DFT results

formula  system  functional  remark  result
O vacancy in the vicinity of the a-SiO₂/a-Al₂O₃ interface  2.1 Å into the amorphous Al2O3 from interface 1, total charge +2, reaction: H in the O vacancy + H on a nearby anion → the vacancy + H2  HSE06 hybrid DFT  one path at one site in one model; an end point may not be fully relaxed; may include a change elsewhere in the stack; the path dips below its start; the reactants have a lower arrangement; not checked against measurements  forward activation energy 0.98 eV; reaction energy, ΔE -0.06 eV
aluminium nitride  scandium–titanium complex (ScAl–TiAl), charge 0, spin 1/2, about Cs symmetry, nucleus: Al with 4 N at 1.88 to 1.91 Å, 2.98 Å from the atom with the most spin, mean of 2 alike  PBEsol on HSE06 geometries  the isotropic part lacks core polarization  a_iso(²⁷Al) 3.65 MHz; ²⁷Al dipolar hyperfine coupling b (A∥ = a_iso + 2b) 0.49 MHz
4H-carborundum  magnesium–carbon complex (Mg_Si–Cᵢ), k-type Si site, M = 1 μB (q = +1), M = 0 μB (q = 0), metastable structure at q = +1  HSE06 hybrid DFT  -  generalised configuration coordinate offset ΔQ between the +1 and 0 charge states 0.83 amu^½ Å; maximum displacement of any atom between the q = +1 and q = 0 geometries 0.07 Å
amorphous indium tin oxide (In:Sn = 1:1 in atomic ratio) with interstitial hydrogen  charge -1, hydroxyl configuration, O coordinated to Sn at 2.07 Å and In at 2.27 Å, second-nearest O to H at 1.59 Å  r2SCAN meta-GGA  a learned potential made the glass; this method's wavenumbers just missed their lab check  calculated harmonic O-H stretch frequency 2895 cm-1; bond length d(O-H) 1.006 Å; Bader atomic charge of H 0.62 e
Ni(CH₃N(CH₃)CH₂C(CH₃)O)* on Al-terminated NiAl(100)  -  r2SCAN+rVV10//rev-vdW-DF2  the same calculation in rev-vdW-DF2 missed its lab check  E_f [Ni(s)/CH₄(g)/H₂O(g)/NH₃(g)/H₂(g) references] 2.82 eV
the reaction Ru(chd)(CO)3* → Ru(chd)(CO)2* + CO* on Al-terminated RuAl(100) precovered with 1.2 chd per nm²  1.61 nm² cell, chd: 1,3-cyclohexadiene  rev-vdW-DF2  this method missed its lab check on clean surfaces' barriers; the saddle has no imaginary mode on a rigid slab; DFT didn't follow the whole path  activation energy from the adsorbed reactant 0.95 eV
step CH₃OH* → CH₃O* + H* on hfac-precovered Ir(111) (1.9 hfac/nm²)  1.61 nm² cell, hfac: hexafluoroacetylacetonate  harmonic transition-state theory on RPBE//rev-vdW-DF2  the barrier may be too high, as the path starts above the reactants' lowest state; the reactant is unbound in this method, so this means little  log₁₀ of the forward rate constant kf (s⁻¹) at 200 °C 1.9; log₁₀ of the forward rate constant kf (s⁻¹) at 300 °C 3.8; log₁₀ of the forward rate constant kf (s⁻¹) at 400 °C 5.2
fluorinated monoclinic ZrO₂(-111) surface at a F coverage of 18.0 nm⁻²  ligand transfer F* + AlCl(CH3)2 → Cl* + AlF(CH3)2, which hands Cl to a top Zr atom (originally bonded to 5 F and 3 O; already with 2 Cl in place of as many F), 1.33 nm² supercell  r2SCAN+rVV10  the starting surface has a lower form; the surface is metastable, as it has a lower form  ΔE_ZPE for the barrier measured from the adsorbed state 0.00 eV; ZPVE correction to the saddle-point energy relative to isolated reactants 0.05 eV; change in zero-point energy on adsorption, before reaction 0.05 eV
fluorinated TiO₂(anatase)(001), 4.7 nm⁻² terminal F  etch step *TiF + HF(g) → *TiF-F + H (on 1 O) (HF splitting its H-F bond), 1.28 nm² supercell  r2SCAN+rVV10  the saddle covers only a later part of the step  TS Bader partial charge on the reacting Ti atom 2.41 e; TS Bader partial charge on the reacting O atom -1.20 e; TS Bader partial charge on the reacting F atom -0.72 e; TS Bader partial charge on the reacting H atom 0.70 e
corundum (aluminum(III) oxide)  tantalum-for-aluminum substitution (TaAl), spin-1/2 center with charge -3 and roughly C1 symmetry  r2SCAN on HSE06 geometries  this charge is never the stable one  total aluminum spin population 0.11 electrons; total oxygen spin population 0.24 electrons; total tantalum spin population 0.65 electrons
hydroxylated monoclinic HfO2(-111), with 2.3 terminal OH and 2.3 bridging OH per nm²  N atom (in C4H12N2Sn; bonded to 2 C and Sn, and to Hf of the surface) of the adsorbed product of the step O-H* + O-Sn(NMe2)3* → (O)2Sn(NMe2)2* + HNMe2 (earlier: Sn(NMe2)4 binds at O-H and loses NMe2 as HNMe2), coverage 0.76 per nm²  PBEsol ΔSCF on r2SCAN+rVV10 geometries  its lab check passed, but had no case like this; the product may have lower forms  BE(N 1s) relative to E_vac of the surface prior to adsorption (single-line experimental calibration) 403.77 eV
aq. reaction producing CdBr(OH)(H₂O)₂ + TeH₂ from HBr + Cd(OH)(TeH)(H₂O)₂  non-ionized species at 1 mol·L⁻¹ in pure water, solvent not modeled explicitly  ωB97M-V/C-PCM//B3LYP-D4  checked against only a few measurements  free-energy change ΔG from reactants to products at 25 °C -28.5 kJ mol⁻¹